DFT results

[hybrid DFT (HSE06)] polar orthorhombic hafnium oxide [Pca2_1, #29], Mg–C defect pair (MgHf–CO), charge +1, spin 1/2, on the O site with 3 Hf at a mean 2.10 Å, about C1 symmetry, nucleus: Mg with 6 O at 1.96 to 2.34 Å and 1 C at 2.22 Å, part of the defect, 2.22 Å from the atom with the most spin (remark: the electron may be partly the host's own; the isotropic part lacks core polarization): principal ²⁵Mg hyperfine value (smallest in size) = 1.05 MHz, principal ²⁵Mg hyperfine value (middle in size) = -1.14 MHz, principal ²⁵Mg hyperfine value (largest in size) = 1.17 MHz